ZrN(100) + 7.2 H/nm² (adsorbed on the bare surface), 0.84 nm² surface cell / rev-vdW-DF2//r²SCAN+rVV10 (remark: a rebuilt layer, which a real surface needn't reach) / E_vac − EF 4.42 eV / ΔWF vs. unmodified surface 1.69 eV